Calculated properties

At the r2SCAN ΔSCF on r2SCAN+rVV10 geometries level, a surface Zn atom (bonded to 3 O, and to Cl of the adsorbate; 1.7 Å below the adsorbate-free surface's top heavy atom) beside reacted SiCl4 (split into Cl3Si (on O and Zn) and Cl (on Ga)) on bare, unpassivated amorphous InGaZnO4 (coverage 0.86 per nm²) (remark: its lab check passed, but had no case like this; one small patch, and a learned potential made the glass; its calibration, in a metal, may not carry over; other products may be lower) shows a Zn 2p3/2 binding energy (referenced to the vacuum level of the adsorbate-free surface, calibrated to one measured line) of 1027.64 eV.
At the r2SCAN ΔSCF on r2SCAN+rVV10 geometries level, a surface Zn atom (bonded to 3 O, and to Cl of the adsorbate; 1.1 Å below the adsorbate-free surface's top heavy atom; one of 2 alike) beside the adsorbed product of the step O-H* + ZrCl4 → O-ZrCl3* + HCl on hydroxylated wurtzite ZnO(0001), with 5.6 bridging OH per nm² (coverage 0.92 per nm²) (remark: its lab check passed, but had no case like this; the slab has an unscreened polarization field; the slab's own field lowers the top's lines by roughly 0.2 eV against the substrate's; its calibration, in a metal, may not carry over; the product may have lower forms) shows a Zn 2p3/2 binding energy (referenced to the vacuum level of the adsorbate-free surface, calibrated to one measured line) of 1024.55 eV.